h-BN monolayer/Re (10-10) by r2SCAN+rVV10 with HSE06 band edges => n-SBH 2.40 eV, p-SBH 3.221 eV
Zn(0001) on BP(110) (zinc blende structure) by r2SCAN+rVV10 (remark: this method failed its lab check) => W_sep 0.95 J/m^2, work of adhesion (lesser of the work of separation and twice the metal surface energy) 0.95 J/m^2, θc 50 deg
ZrO2 with an IrRu metal gate by r2SCAN (remark: a learned potential made the glass) => vacuum work function of the separated metal slab 4.696 eV, work of separation W_sep without relaxation 2.225 J/m^2
P42/mnm MoO2(100) on Pm-3m MgAg(110) by r2SCAN+rVV10 => W_sep 1.53 J/m^2, closest atomic contact across the interface 1.92 Å, work function difference (film minus the substrate) 2.08 eV
tetragonal SnO (001)/rhombohedral MoS2 (0001) junction by r2SCAN+rVV10 => W_sep 0.29 J/m^2, closest atomic contact across the interface 3.74 Å, interface dipole Δ -0.39 eV
monoclinic YTaO4 (001)/cubic Ho2O3 (100) junction by r2SCAN+rVV10 => W_sep 1.65 J/m^2, closest atomic contact across the interface 1.95 Å, interface dipole Δ 0.46 eV
I-42d ZnSnAs2(110) on F-43m AlAs(110) by r2SCAN+rVV10 (remark: not checked against measurements) => valence band step from the substrate to the film 0.62 eV, conduction band step from the substrate to the film -0.77 eV
Co(0001) on MoN(10−11) (δ-MoN structure) by r2SCAN+rVV10 => interfacial distance 1.75 Å
Bi(0001) on TaN-ended Ta2N(10−11) (ε-Fe2N structure) by r2SCAN+rVV10 => W_sep 1.36 J/m^2, work of adhesion (lesser of the work of separation and twice the metal surface energy) 0.62 J/m^2, θc 0 deg, interfacial distance 1.96 Å
Er substituting for Co at the sevenfold-coordinated CoSi2(001)/Si(001) interface, areal density 0.84 × 10¹⁴ cm⁻² by r2SCAN (remark: another sort of site lies lower; an idealized interface; this method failed its lab check) => ΔφBn, doped minus clean interface -0.18 eV
Rh3Te2 on AlN(000-1) by r2SCAN with HSE06 band edges (remark: this method failed its lab check) => n-SBH 3.58 eV, p-SBH 2.03 eV
hexagonal Ru (0001)/orthorhombic FeAl6 (111) junction by r2SCAN+rVV10 => W_sep 4.38 J/m^2, closest atomic contact across the interface 2.38 Å, work function difference (film minus the substrate) 0.74 eV
cubic TiN (100)/cubic Si (100) junction by r2SCAN+rVV10 => closest atomic contact across the interface 1.84 Å, interface dipole Δ -1.95 eV
Cu3Au (111) bonded to PbWO4 (101) by r2SCAN+rVV10 (remark: this method failed a lab check: a work of adhesion's change between two substrates) => W_sep 0.59 J/m^2, work of adhesion (lesser of the work of separation and twice the metal surface energy) 0.59 J/m^2, θc 130 deg
Cu(111) on PtSi(210) (MnP structure) by r2SCAN+rVV10 => W_sep 2.66 J/m^2, work of adhesion (lesser of the work of separation and twice the metal surface energy) 2.66 J/m^2, θc 64 deg, interfacial distance 1.69 Å
tetragonal TiH2 (112)/rhombohedral LiTaO3 (11-20) junction by r2SCAN+rVV10 (remark: this method failed a lab check: work of separation) => W_sep 2.10 J/m^2
ZrO2 with a largely disordered Zr3Cd metal gate, interfacial oxygen 7 nm⁻² by r2SCAN (remark: a learned potential made the glass) => vacuum work function of the separated metal slab 4.004 eV
tetragonal AlInP2 (112) [zincblende (110)]/tetragonal AlInAs2 (100) [zincblende (110)] heterointerface, coincidence cell 4 by r2SCAN+rVV10 (remark: not checked against measurements) => valence band step from the substrate to the film -0.53 eV, conduction band step from the substrate to the film 0.14 eV
Sr5Si3 on Si(110), with segregated Pt by r2SCAN => specific interface energy γi -0.29 J/m^2
Pnma SrCO3(101) on I-42m Zr3GeO8(001) by r2SCAN+rVV10 => W_sep 0.91 J/m^2, closest atomic contact across the interface 2.40 Å, interface dipole Δ -1.50 eV
cubic PbSe (110)/cubic CdSe (110) heterointerface by r2SCAN+rVV10 with HSE06 band edges => valence band step from the substrate to the film 1.00 eV
P-4m2 AlInP2(001) [zincblende (100)] on I-42d ZnSiAs2(100), fit 4 by r2SCAN+rVV10 with HSE06 band edges (remark: not checked against measurements) => valence band step from the substrate to the film -0.57 eV, conduction band step from the substrate to the film -0.08 eV
PtTeSe/HfSeS heterobilayer by r2SCAN+rVV10 => E_bind 14.33 meV/Å^2, interlayer distance 3.328 Å, interface dipole Δ 0.022 eV
R3m MoS2(0001) on C2/c SnNb2O6(100) by r2SCAN+rVV10 => W_sep 0.22 J/m^2, closest atomic contact across the interface 3.42 Å, interface dipole Δ 0.19 eV
monoclinic Cu2SnS3 (010)/pyrochlore Ca2Nb2O7 (110) junction by r2SCAN+rVV10 => W_sep 0.86 J/m^2, closest atomic contact across the interface 2.04 Å, interface dipole Δ 0.56 eV
phosphorene monolayer/VN (100) by r2SCAN+rVV10 with HSE06 band edges (remark: this method failed a lab check: a barrier's change between two contacts, against spectra) => n-SBH 0.254 eV, p-SBH 1.263 eV
Re/CdZnTe2 (110) metal-semiconductor junction by r2SCAN with HSE06 band edges (remark: this method failed a lab check: a barrier's change between two contacts on one III–V crystal; this method failed a lab check: a barrier's change between two nitrides or other such compounds on Si or Ge) => n-SBH 0.78 eV, p-SBH 0.69 eV
W/AlGaAs2 (110) metal-semiconductor junction by r2SCAN => specific interface energy γi 1.89 J/m^2
Al0.4375Ga0.5625As0.8125P0.1875/GaAs heterojunction, coherently strained to (110)-oriented GaAs by HSE06 + SOC => conduction band step from the first layer to the second layer -0.320 eV, valence band step from the second layer to the first layer -0.324 eV, calculated band gap of the first layer 1.948 eV, calculated band gap of the second layer 1.304 eV
Sb (0001) bonded to MoN (0001) by r2SCAN+rVV10 => W_sep 0.82 J/m^2, work of adhesion (lesser of the work of separation and twice the metal surface energy) 0.60 J/m^2, θc 0 deg, interfacial distance 1.60 Å
GeSe monolayer/Bi (01-12) by r2SCAN+rVV10 => ideal work of separation (unrelaxed) 0.442 J/m^2, interlayer distance 3.232 Å, work function Φ of the contact 4.155 eV, vacuum level with the sheet relative to that without it 0.229 eV
AgZn/SiGe (100) metal-semiconductor junction by r2SCAN with HSE06 band edges (remark: this method failed its lab check) => n-SBH 0.76 eV, p-SBH 0.27 eV